crystal	system	method	remark	¹⁷O quadrupolar coupling constant C_Q [MHz]
amorphous In-Ga-Zn oxide (In:Ga:Zn = 4:1:1)	O atom (bonded to 4 In; 2.85 Å from the defect) at an O vacancy holding one H (charge -1; as H on metal; the missing O was bonded to 4 In; nearest metals In at 1.9 Å, In at 1.9 Å, In at 2.2 Å, In at 2.7 Å and In at 3.9 Å)	HSE06 on r2SCAN geometries	such values missed their lab check; a learned potential made the glass; it may ionize in a larger cell; metals trap two of the electrons, and in HSE06 such forms are almost never as stable as charge +1	3.73
amorphous phase of In-Ga-Zn-O with 5:1:3 cation stoichiometry	O atom (bonded to 1 In, 1 Ga and 1 Zn at 1.83 to 2.13 Å), defect-free, quenched sample 5	LAK on r2SCAN geometries	such values missed their lab check; a learned potential made the glass	3.98
amorphous In-Zn oxide (In:Zn = 5:1)	O atom (bonded to 1 In and 2 Zn at 1.87 to 2.03 Å), defect-free, quenched sample 6	LAK on r2SCAN geometries	such values missed their lab check; a learned potential made the glass	3.85
amorphous In-Ga-Zn oxide (In:Ga:Zn = 1:3:6)	O atom (bonded to 1 Ga and 3 Zn at 1.85 to 2.16 Å), defect-free, quenched sample 5	LAK on r2SCAN geometries	such values missed their lab check; a learned potential made the glass	2.96